First-principles data

[PBEsol on r²SCAN+rVV10 geometries] a free-standing (101) film of 8 cation layers cut from polar orthorhombic (Pca21) Hf0.5Zr0.5O2, polar axis c, Hf and Zr in alternate planes, with 2 × (O replaced by 2 F) on each face per 37 Å² cell (remark: not checked against measurements; includes the effect of the field from its faces' net charge; it may have no barrier to the lower form; only metastable): excess energy per surface area (mean of both faces, relative to the crystal and free HF and H2O at 0 K) = -0.275 J/m², energy relative to the bulk monoclinic (P21/c) phase and free HF and H2O at 0 K = -23.9 meV per cation
[one-shot HSE06 on r²SCAN+rVV10 orbitals and geometries] a free-standing (001) film of 6 cation layers cut from polar orthorhombic (Pca21) HfO2, polar axis c, with 3 H2O taken up on each face per 26 Å² cell, faces named by its polarization as cut (remark: not checked against measurements; the film left that phase as it relaxed, and what it became depends on the search): excess energy per surface area (mean of both faces, relative to the crystal and free H2O at 0 K) = -0.413 J/m², energy relative to the bulk monoclinic (P21/c) phase and free H2O at 0 K = -40.8 meV per cation